Computed values

Within MACE-MPA-0 (machine-learned potential), a neutral Ni-on-Al antisite in Y3PdNiCuAl3 in P3 (27-atom cell, from the pure elements) is found to have a formation energy of 0.93 eV.
A neutral arsenic vacancy (V_{As}) (site 3 of 8) in Ga3Al5As8 in Pm, no. 6 (periodic cell with 32 atoms) was studied in r2SCAN meta-GGA, where its net spin moment of the cell equals 0.968 μB and its largest spin moment on one atom equals 0.114 μB.